Simulation summary

| crystal | symmetry | case | functional | remark | result |
|---|---|---|---|---|---|
| SrMg8Zn4 | No. 12 | - | GGA-PBEsol | doubtful | DOS within ~0.4 eV of EF 0.386 states/eV per atom |
| Y8GaTe4S3 | No. 166 | neutral nitrogen in an interstitial position (N_{i}), 32-atom cell | GGA-PBEsol | - | DOS within ~0.4 eV of EF 0.377 states/eV per atom |
| Ta2Sn2S7Se | No. 156 | antimony incorporated on the sulfur sublattice (Sb_{S}) (site 1 of 7), 1 in 28 | r2SCAN+D3(BJ) | - | DOS within ~0.4 eV of EF 0.328 states/eV per atom |
| Cr8N | No. 136 | - | GGA-PBEsol | - | DOS within ~0.4 eV of EF 0.979 states/eV per atom; GH 120.8 GPa; Hill-averaged Young's modulus 317.3 GPa; C11 433.7 GPa; C12 236.9 GPa; C13 179.5 GPa |